First-principles data

Crystal; Symmetry; System; Method; Remark; Result
Au₅AgZn₄; P4/mmm; -; GGA-PBEsol; -; E_f -0.19 eV per atom
La₄RhGa₃; Pmm2; -; r²SCAN; -; electronic density of states near the Fermi level (within about 0.4 eV) 0.882 states/eV per atom
V₄Rh₄Co; I4/mmm; Cu-for-Rh substitution, sublattice concentration 1/12; r²SCAN+SOC; doubtful: it includes the strain energy of another functional's geometry; substitution energy E_sub 1.03 eV
Mg₂CdZnS₄; I4̄2m; Cu-for-Cd substitution, sublattice concentration 1/4; GGA-PBEsol; -; substitution energy E_sub 1.74 eV
In₂HfCl₂Br₄ (110) surface; C2/m; slab thickness = 11.7 Å; optB88-vdW; -; EA 3.98 eV
Cr₂CoGe; F4̄3m; Sn-for-Ge substitution, sublattice concentration 1/8; GGA-PBEsol; doubtful; "unit cell dimension a 5.733 Å; mean distance between the dopant and its 8 nearest neighbours 2.553 Å; ΔV/V (per-atom volumes) 2.047 %"
K2HOBr; P21/m; (010) surface, 4.2 Å film; GGA-PBEsol; -; VBM depth below vacuum 5.02 eV
Sc₂VPt₉; P4/mmm; neutral C interstitial, supercell of 24 atoms; TASK; -; "electronic density of states near the Fermi level (within about 0.4 eV) 0.543 states/eV per atom; spin polarisation near the Fermi level 34.71 %; largest atomic spin magnetic moment 1.521 Bohr magnetons"
Na₂ThF₆ (101̄0) surface; P321; slab thickness = 15.6 Å; HSE; -; calculated band gap 8.54 eV
SrLa2; P-3m1; (10-10) surface, 9.8 Å film; r²SCAN; -; surface formation energy 0.64 J/m^2
Ba2BiTaO6; R-3; Sn substituting for Ta, 1 in 4; SevenNet-0 (machine-learned potential); -; substitution energy E_sub 5.22 eV
La2Pd4Ga3Si; C222; Hg substituting for Ga (4-fold site), 1 in 9; optB88-vdW; -; electronic density of states near the Fermi level (within about 0.4 eV) 0.578 states/eV per atom